Computed values

Rh4Ir2In2BC in I4/mmm / PBEsol (remark: without LO-TO splitting) / maximum zone-center phonon frequency (no LO-TO splitting) 810 cm^-1